Calculated properties

| formula | system | theory | remark | result |
|---|---|---|---|---|
| EtOH adsorbed on bare CoSi2(111), ending in a Si-Co-Si trilayer | adsorbed as the whole molecule, 0.91 per square nanometre | vdW-DF2 | - | shortest bond from adsorbate O to surface Si 2.16 Å |
| OH adsorbed on bare α-quartz SiO2(0001) with siloxane-bridge termination | adsorbed as the whole molecule, 0.70 per square nanometre | r²SCAN+rVV10 | a bond of the surface opens | shortest bond from adsorbate O to surface Si 1.61 Å; maximum adsorption-induced O–H bond length change -0.015 Å |
| atomic O adsorbed on Ru/Si-terminated CsCl-type RuSi(110) precovered with 13.4 O per nm² | A = 0.97 nm² | rev-vdW-DF2 | the surface itself rearranges; the layer rearranges into a lower form than its reference; may include a further rebuilding of the surface | shortest O–Si bond length between adsorbate and surface 1.69 Å |
| surface-bound OSiO on PtSi (011) in the b < a < c axis setting, Si-terminated | - | rev-vdW-DF2 | - | shortest O–Si bond length between adsorbate and surface 1.66 Å; oxygen–silicon bond length in the adsorbate 1.69 Å |
| atomic O adsorbed on Si-terminated C49-TiSi2(021) (axes a < c < b) | - | rev-vdW-DF2 | - | shortest O–Si bond length between adsorbate and surface 1.70 Å; shortest O–Ti bond length between adsorbate and surface 2.11 Å |
| HCOOH on clean NiSi(010) (Pnma setting, b the shortest axis) | adsorbed as the whole molecule, 0.89 per square nanometre | vdW-DF2 | the thin slab distorts; the surface is metastable, as it has a lower form | shortest bond from adsorbate O to surface Si 1.71 Å |
| SiI2OCH3* on Si-terminated NbSi2(10-12) | - | rev-vdW-DF2 | some starts fell apart, so it may be short-lived | shortest O–Si bond length between adsorbate and surface 1.89 Å; shortest Si–Nb bond length between adsorbate and surface 2.54 Å; nearest-neighbour distance from adsorbate Si to surface Si 2.79 Å; shortest I–Nb bond length between adsorbate and surface 3.17 Å; carbon–hydrogen bond length in the adsorbate 1.10 Å; carbon–oxygen bond length in the adsorbate 1.46 Å |
| CO2 adsorbed on Si-terminated MnP-type RhSi(011) (axes b < a < c) | - | rev-vdW-DF2 | - | shortest O–Si bond length between adsorbate and surface 1.74 Å; shortest C–Rh bond length between adsorbate and surface 2.10 Å; shortest C–Si bond length between adsorbate and surface 2.41 Å; maximum O–C bond distance in the adsorbate 1.36 Å |
| SiHOC(CH3)(CHC(CH3)(O)) on NiSi2(111), Si termination | - | rev-vdW-DF2 | - | shortest O–Si bond length between adsorbate and surface 1.70 Å; shortest C–Si bond length between adsorbate and surface 2.02 Å; shortest Si–Ni bond length between adsorbate and surface 2.32 Å; nearest-neighbour distance from adsorbate Si to surface Si 2.38 Å; max. C-C bond length (adsorbate) 1.53 Å; maximum C–O bond distance in the adsorbate 1.45 Å |
| OH adsorbed on Si(100)-(2×1), with one F on each dimer atom | coverage 0.85 per nm², intact | r²SCAN+rVV10 | at best metastable, as a reacted form is lower in r2SCAN+rVV10; a bond of the surface opens | shortest bond from adsorbate O to surface Si 1.63 Å; maximum adsorption-induced O–H bond length change -0.011 Å |
| atomic oxygen adsorbed on tetragonal WSi2(112) with Si termination | - | rev-vdW-DF2 | the surface itself rearranges | shortest O–Si bond length between adsorbate and surface 1.71 Å |
| atomic O adsorbed on β-Si3N4(0001) with 6.0 F and 6.0 NH per nm² | adsorbate density 0.67 nm^-2 | r²SCAN+rVV10 | a bond of the surface opens | shortest bond from adsorbate O to surface Si 1.64 Å; shortest bond from adsorbate O to surface N 1.44 Å |
| SiH3OCH3* on Si-terminated TaSi2(10-12) | - | rev-vdW-DF2 | - | shortest O–Si bond length between adsorbate and surface 1.81 Å; shortest Si–Ta bond length between adsorbate and surface 2.60 Å; nearest-neighbour distance from adsorbate Si to surface Si 2.80 Å; shortest H–Ta bond length between adsorbate and surface 1.89 Å; carbon–hydrogen bond length in the adsorbate 1.10 Å; carbon–oxygen bond length in the adsorbate 1.45 Å |
| surface-bound PO on IrSi (011) in the b < a < c axis setting, Si-terminated | - | rev-vdW-DF2 | - | shortest O–Si bond length between adsorbate and surface 1.72 Å; shortest P–Ir bond length between adsorbate and surface 2.32 Å; shortest P–Si bond length between adsorbate and surface 2.68 Å; oxygen–phosphorus bond length in the adsorbate 1.68 Å |
| adsorbed OSiO on Co/Si-terminated CoSi(100) | - | rev-vdW-DF2 | - | shortest O–Si bond length between adsorbate and surface 1.76 Å; shortest Si–Co bond length between adsorbate and surface 2.27 Å; nearest-neighbour distance from adsorbate Si to surface Si 2.44 Å; maximum O–Si bond distance in the adsorbate 1.73 Å |
| O adatom on the Si-terminated (110) surface of Mo3Si | - | rev-vdW-DF2 | - | shortest O–Si bond length between adsorbate and surface 1.70 Å; shortest O–Mo bond length between adsorbate and surface 2.14 Å |
| CH3OH* on Si-terminated t-MoSi2(112) | - | rev-vdW-DF2 | - | shortest O–Si bond length between adsorbate and surface 2.01 Å; carbon–hydrogen bond length in the adsorbate 1.10 Å; carbon–oxygen bond length in the adsorbate 1.46 Å; oxygen–hydrogen bond length in the adsorbate 0.98 Å |